Computed values

r²SCAN+U run on MgFe(CO₃)₂ (P-1, no. 2) finished: elastic stiffness C24 = 20.0 GPa, elastic stiffness C25 = -1.6 GPa, elastic stiffness C26 = 3.9 GPa, elastic stiffness C34 = -2.1 GPa, elastic stiffness C35 = -1.6 GPa, elastic stiffness C36 = 1.3 GPa
r²SCAN run on Ti3Co2Zn (P4/mmm) finished: elastic stiffness C11 = 238 GPa, elastic stiffness C12 = 96.3 GPa, elastic stiffness C13 = 110 GPa, elastic stiffness C33 = 204 GPa, elastic stiffness C44 = 96.8 GPa, elastic stiffness C66 = 87.9 GPa
r²SCAN run on Cu₃P₁₁ (Cm, no. 8) finished: elastic stiffness C11 = 125 GPa, elastic stiffness C12 = 36.6 GPa, elastic stiffness C13 = 47.3 GPa, elastic stiffness C22 = 169 GPa, elastic stiffness C23 = 24.2 GPa, elastic stiffness C33 = 153 GPa
r²SCAN run on Li₂WO₄-IV finished: elastic stiffness C44 = 38.7 GPa, elastic stiffness C55 = 22.1 GPa, elastic stiffness C66 = 9.9 GPa, elastic stiffness C15 = 7.5 GPa, elastic stiffness C25 = 1.5 GPa, elastic stiffness C35 = -2.0 GPa
r²SCAN+rVV10 run on C₂₂H₂₈N₂O₄ (P-1, no. 2) finished: elastic stiffness C45 = -0.1 GPa, elastic stiffness C46 = 2.3 GPa, elastic stiffness C56 = -3.7 GPa
r²SCAN+rVV10 run on C₁₄H₁₂CoN₄O₂ (C2/c, no. 15) finished: elastic stiffness C11 = 21.5 GPa, elastic stiffness C12 = 14.2 GPa, elastic stiffness C13 = 16.8 GPa, elastic stiffness C22 = 15.1 GPa, elastic stiffness C23 = 15.5 GPa, elastic stiffness C33 = 22.9 GPa
r²SCAN+U run on CaCr(CO₃)₂ (P-1, no. 2) finished: elastic stiffness C44 = 35.0 GPa, elastic stiffness C55 = 41.3 GPa, elastic stiffness C66 = 53.6 GPa, elastic stiffness C14 = -28.6 GPa, elastic stiffness C15 = 15.0 GPa, elastic stiffness C16 = -15.6 GPa
r²SCAN run on Cs3B6H12S4Br (P63mc) finished: elastic stiffness C11 = 22.9 GPa, elastic stiffness C12 = 6.5 GPa, elastic stiffness C13 = 8.6 GPa, elastic stiffness C33 = 26.2 GPa, elastic stiffness C44 = 8.9 GPa
r²SCAN+rVV10 run on BaSrAs (P2₁/m, no. 11) (remark: elastically unstable) finished: elastic stiffness C44 = 12.2 GPa, elastic stiffness C55 = 2.3 GPa, elastic stiffness C66 = -2.0 GPa, elastic stiffness C15 = 0.5 GPa, elastic stiffness C25 = -0.9 GPa, elastic stiffness C35 = -1.0 GPa
r²SCAN+rVV10 run on La₄BiTe₂S (P2/m, no. 10) finished: elastic stiffness C46 = 24.5 GPa
r²SCAN+rVV10 run on Ti₂SbSe₂ (R-3m, no. 166) finished: elastic stiffness C11 = 90.7 GPa, elastic stiffness C12 = 31.2 GPa, elastic stiffness C13 = 21.6 GPa, elastic stiffness C33 = 58.4 GPa, elastic stiffness C44 = 15.6 GPa, elastic stiffness C14 = -6.4 GPa
r²SCAN run on La2Cu2O5 (Pbam) finished: elastic stiffness C11 = 174 GPa, elastic stiffness C12 = 114 GPa, elastic stiffness C13 = 98.9 GPa, elastic stiffness C22 = 205 GPa, elastic stiffness C23 = 78.7 GPa, elastic stiffness C33 = 269 GPa